When ScMnGe (10-10) (P-62m) (22.6 Å thin film) is calculated with DFT (PBEsol), the mean distance to the nearest neighbour is 2.557 Å, the distance between the film's outermost nuclei is 21.41 Å and the shortest distance between two atoms is 2.437 Å. When ordered Mg0.5Hg0.5S (010) (Pmc2_1) (14.0 Å thin film) is calculated with HSE06 hybrid DFT, the mean distance to the nearest neighbour is 2.451 Å, the distance between the film's outermost nuclei is 11.98 Å and the shortest distance between two atoms is 2.396 Å. When Nb4SbSe8 (001) (F-43m) (5.3 Å thin film) is calculated with r2SCAN meta-GGA, the mean distance to the nearest neighbour is 2.618 Å, the distance between the film's outermost nuclei is 3.419 Å and the shortest distance between two atoms is 2.567 Å. We ran HSE06 hybrid DFT on ordered Cd0.2Hg0.4Zn0.4Se (11-20) (R3m) (8.4 Å thin film) and found that its mean distance to the nearest neighbour is 2.513 Å, its distance between the film's outermost nuclei is 7.102 Å and its shortest distance between two atoms is 2.399 Å. When Zr2Ni7 (001) (C2/m) (17.9 Å thin film) is calculated with r2SCAN meta-GGA, the mean distance to the nearest neighbour is 2.446 Å, the distance between the film's outermost nuclei is 16.03 Å and the shortest distance between two atoms is 2.324 Å. We ran r2SCAN meta-GGA on the (010) surface of NiSnSb (Pmn21) (10.9 Å film) and found that its mean distance to the nearest neighbour is 2.487 Å, its distance between the film's outermost nuclei is 10.44 Å and its shortest distance between two atoms is 2.425 Å. We ran DFT (PBEsol) on a (100)-cut slab of BaAu3Ge (ca. 12 Å thick, in the ordered crystal's own setting, outermost Au sites occupied by Cu) and found that its mean distance to the nearest neighbour is 2.595 Å, its height between the outermost atoms is 9.759 Å and its distance from a replaced site to the nearest atom of the rest of the film is 2.334 Å. When NiCuAl2 (11-20) (R3m) (6.8 Å thin film) is calculated with r2SCAN meta-GGA, the mean distance to the nearest neighbour is 2.406 Å, the distance between the film's outermost nuclei is 5.620 Å and the shortest distance between two atoms is 2.302 Å.